| Formula | Symmetry | Functional | Enthalpy of formation [eV/atom] |
|---|---|---|---|
| Hf5Ir4Pd | P4/mmm | PET-MAD-S 1.6 (machine-learned potential) | -0.89 |